First-principles data

According to DFT (r2SCAN), Ti5Ga3B in P63/mcm has a volume per atom of 15.0 Å^3/atom. According to DD-r²SCANH with spin-orbit coupling, Sn2O(PO4)2 in C2/m, no. 12 has an excess of the smallest direct bandgap over the fundamental bandgap at the DD-r2SCANH level of 0.11 eV. At the MPB, on r²SCAN with the gap of HSE06 level, Zr3SiO8 in I-42m, no. 121 shows a short-wavelength limit of anomalous group-velocity dispersion in a waveguide of 526 nm. At the DFT (r2SCAN) level, Pd2Se3 in Pmmn, no. 59 shows a net magnetic moment μ of 0.00 μB/atom. According to DFT (r2SCAN), In4SnS4 in Pa-3, no. 205 has an incompressibility of 29 GPa. According to hybrid DFT (HSE06), AgCd2AlSe4 in I-42m has a calculated direct band gap of 1.85 eV. According to evGW0, MgTiN2 in R-3m, no. 166 has a calculated band-gap energy of 1.49 eV. According to DFT (r2SCAN), the (0001) surface plane of Li2BaMg(PO4)2 in P-3, no. 147 (remark: may be polar) has a surface energy σ of 2.27 J/m².